DFT results

interstitial O near the interface of amorphous Al2O3 on amorphous In3GaZn2O8, 2.8 Å into the amorphous In3GaZn2O8 from interface 1, bonded to 1 In + 1 O + 1 Zn at charge +2, bonded to 1 Al + 2 In + 1 Zn at charge -2 | r2SCAN (remark: one site in one model; shallow levels aren't counted; its depth differs with its charge) | q(E_F = E_VBM), a-In3GaZn2O8 1 e | q(E_F = E_CBM), a-In3GaZn2O8 -2 e